Crystal, Space group, Theory, Volume-normalised absorption cross-section of a small spherical particle in water over 400–700 nm [μm²/μm³], Volume-normalised absorption cross-section of a small spherical particle in water over 700–1350 nm [μm²/μm³]
CaLa2N, R-3m, r2SCAN+rVV10, 36, 8.4
SrMg3Sn2, C2/m, r²SCAN, 11, 3.4
VNi6Sn, P4/mmm, r²SCAN, 12, 2.5
Hf2Al3, P4/m, r²SCAN, 13, 5.1